{"formula": "Li₂SrTiO₄", "sg": "I4mm", "xc": "r2SCANh", "magnetic moment [μB/atom]": 0.00}
{"formula": "K2PtH4", "sg": "P42/mnm", "xc": "DFT-r2SCAN", "magnetic moment [μB/atom]": 0.00}
{"formula": "Co₂CrVO₈", "sg": "Cm", "xc": "r2SCAN+U", "magnetic moment [μB/atom]": 0.00}
{"formula": "Sr₁₃Ni₈O₁₆(PO₄)₈", "sg": "C2/m", "xc": "r2SCAN+U", "remark": "the magnetic order is undecided", "magnetic moment [μB/atom]": 0.03}
{"formula": "Hf₂N₂Se", "sg": "P3̄m1", "xc": "DFT-HSE06", "magnetic moment [μB/atom]": 0.00}
{"formula": "SrNi4ZnSi3", "sg": "Cmcm", "xc": "DFT-r2SCAN", "magnetic moment [μB/atom]": 0.00}
{"formula": "YMn₃B₂", "sg": "P6/mmm", "xc": "DFT-r2SCAN", "magnetic moment [μB/atom]": 1.13}
{"formula": "Ni₂AuAl", "sg": "P4/mmm", "xc": "DFT-r2SCAN", "magnetic moment [μB/atom]": 0.00}
{"formula": "K₂Au₇As₄", "sg": "C2", "xc": "DFT-r2SCAN", "magnetic moment [μB/atom]": 0.00}
{"formula": "SrIn₂Se₄", "sg": "Cccm", "xc": "DFT-r2SCAN", "magnetic moment [μB/atom]": 0.00}
{"formula": "SrNi2B2", "sg": "Cmcm", "xc": "DFT-r2SCAN", "magnetic moment [μB/atom]": 0.00}
{"formula": "ZrSb", "sg": "P63/mmc", "xc": "DFT-PBE", "magnetic moment [μB/atom]": 0.00}
{"formula": "UAu2Bi2", "sg": "P-3m1", "xc": "DFT-r2SCAN", "remark": "the magnetic order is undecided", "magnetic moment [μB/atom]": 0.61}
{"formula": "Cs₂MnVF₆", "sg": "Fm3̄m", "xc": "r2SCAN+U", "remark": "the magnetic order is undecided", "magnetic moment [μB/atom]": 0.20}
{"formula": "chalcopyrite CuInTe₂", "xc": "DFT-r2SCAN", "magnetic moment [μB/atom]": 0.00}
{"formula": "Tl5Be3F11", "sg": "P3m1", "xc": "r2SCAN+rVV10", "magnetic moment [μB/atom]": 0.00}